DFT results

We ran r2SCAN+rVV10 on (1,5-cyclooctadiene)dimethylplatinum adsorbed on α-cristobalite SiO2(101) with 4.9 single silanols per nm² (coverage 0.61 per nm², intact) and found that its minimum Pt-H distance between adsorbate Pt and surface H is 2.27 Å and its largest change in d(Pt–C) from the free to the adsorbed molecule is 0.040 Å.